1. gas-phase dissociation TiCl2(OMe)2⁺ → TiCl(OMe)2 + Cl⁺: ωB97M-V//ωB97X-D3(BJ) (remark: not checked against measurements) dissociation energy at 0 K 6.98 eV
2. Si(111):F (1 F per top Si), etch step (*Si)3SiF + H2O(g) → (*Si)2SiF(OH) + *SiH (H2O breaking the Si-Si back bond), 1.15 nm² surface cell: HSE06-D3(BJ)//r²SCAN+rVV10 with a ωB97M-V cluster correction (remark: r2SCAN+rVV10 missed its lab check on barriers) activation barrier (from the adsorbed state) 1.59 eV, transition-state energy (relative to the separated reactants) 1.36 eV, reverse barrier 1.71 eV, overall barrier (largest rise from any state to a later one) 1.59 eV
3. a-SiO2 with F coverage of 4.1 nm⁻², O atom (in C4H12HfO4; bonded to C and Hf; one of 3 alike) of reacted Hf(OMe)4 (split into C3H9HfO3 (on O) and CH3O (on Si)), areal coverage of 0.69 per square nanometer: r²SCAN on r²SCAN+rVV10 geometries (remark: one small patch, and a learned potential made the glass; the surface is metastable, as it has a lower form; other products may be lower) Bader charge of O (ground state) -1.22 e, Bader charge of O (with the core hole, counting its charge) -0.70 e, adsorbate's gain of Bader electrons with the core hole (which overstates the charge transfer) 0.11, range of the initial-state O 1s shifts over the like atoms (highest less lowest) 0.29 eV
4. glassy InGaZnO4, O atom (bonded to 1 In, 1 Ga and 1 Zn; 3.08 Å from the defect) at an O vacancy holding one H (charge -1; as H on metal; the missing O was bonded to 1 In and 3 Zn; nearest metals Zn at 1.7 Å, Zn at 1.9 Å, Zn at 2.6 Å, In at 3.1 Å and Ga at 3.3 Å): LAK on r²SCAN geometries (remark: such values missed their lab check; a learned potential made the glass; metals trap two of the electrons, and in HSE06 such forms are almost never as stable as charge +1) quadrupole coupling C_Q of ¹⁷O 4.51 MHz
5. Cu substituting for Ni at the Σ3 (111)[1-10] symmetric tilt grain boundary in CsCl-type NiAl, 3.52 solute atoms per nm²: r²SCAN + Landauer transport (remark: this method missed its lab check on pure metals' clean boundaries; may not be converged) specific resistance added to the clean boundary's 0.037 fΩ m², specific resistance 0.737 fΩ m², mean electron reflection probability 44.3 %, Landauer conductance per area 0.6014 ×10¹⁵ S/m²
6. RuO2* → RuO* + O* on Ru(0001) precovered with 3.9 CO/nm², surface cell area 1.02 nm²: r²SCAN+rVV10//rev-vdW-DF2 (remark: the same calculation in rev-vdW-DF2 missed its lab check on clean surfaces' barriers; any barrier to entering the layer is left out) energy of the transition state relative to the gas-phase reactant -4.70 eV
7. amorphous In-Ga-Zn oxide (In:Ga:Zn = 4:2:3), O atom (bonded to 3 In and 1 Zn; 3.36 Å from the defect) at interstitial H (charge +1; as a hydroxyl; nearest metals In at 2.6 Å, In at 2.6 Å, In at 2.7 Å, Ga at 2.8 Å and In at 3.0 Å): HSE06 on r²SCAN geometries (remark: such values missed their lab check; a learned potential made the glass) quadrupole coupling C_Q of ¹⁷O -2.63 MHz
8. glassy Ga2O3, H on metal at an O vacancy holding two H (charge +2): HSE06 on r²SCAN geometries (remark: such values missed their lab check, which had only other elements; a learned potential made the glass) size of the quadrupole coupling C_Q of ²H (mean over 4 sites) 0.074 MHz, size of the quadrupole coupling C_Q of ²H (lowest of 4 sites) 0.059 MHz, size of the quadrupole coupling C_Q of ²H (highest of 4 sites) 0.089 MHz, scatter (1σ) of the size of the quadrupole coupling C_Q of ²H (over 4 sites) 0.015 MHz
9. ScAl (CsCl type) (1 0 0) APB, Al-rich, displacement vector 1/2[1 -1 1]: r2SCAN (remark: not checked against measurements) antiphase boundary energy (at the chemical potential of elemental Al) 0.576 J/m²
10. Pt in place of one Rh atom 2.2 Å below the Rh(111) surface: BEEF-vdW on rescaled rev-vdW-DF2 geometries (remark: the same calculation in rev-vdW-DF2 missed its lab check on pure metals) substitution energy (Pt taken from solid Pt, Rh returned to solid Rh) 0.02 eV, segregation energy (from the like site 4.3 Å deep, negative if this site is favored) 0.06 eV
11. reaction Co(acac)* → Co(CH3C(O)CHC(CH2)O)* + H* on Si-terminated CoSi2(111), acac: acetylacetonate: RPBE//rev-vdW-DF2 activation barrier from the adsorbed reactant 1.28 eV
12. gas-phase dissociation MoCp(CO)(NO) → MoCp(NO) + CO: B2GP-PLYP-D3(BJ)//ωB97X-D3(BJ) (remark: not checked against measurements; the double hybrid and the other functionals disagree; a ground state's spin is unsure) bond dissociation energy at 0 K 3.17 eV